Simulation summary

Task: estimate the PBEsol on HSE06 geometries result for Be on Si's site next to Ti on Si's site in 4H-SiC (space group P63mc) (4H polytype, charge -1, spin 1/2, on the hexagonal site of Si and the quasi-cubic site of Si, about C1 symmetry, nucleus: C with 4 Si at 1.88 to 1.90 Å, 2.96 Å from the atom with the most spin).
Answer: ¹³C Fermi contact term a 9.13 MHz, ¹³C anisotropic hyperfine parameter b (A∥ = a + 2b) 4.73 MHz and local spin population from Voronoi analysis 0.044 electrons